tetragonal ZrFe$_{4}$Al$_{8}$ (I4/mmm, #139), at 5 GPa / DFT (PBEsol) / net magnetic moment μ: 0.35 μB/atom
rhombohedral YCuF$_{6}$ (R$\bar{3}$m, #166) / hybrid DFT (HSE06) / net magnetic moment μ: 0.25 μB/atom